DFT results

(100) Hg2SeTe surface (Pmn21, No. 31), 9.0 Å film
functional: DFT (LDA)
electron affinity: 4.73 eV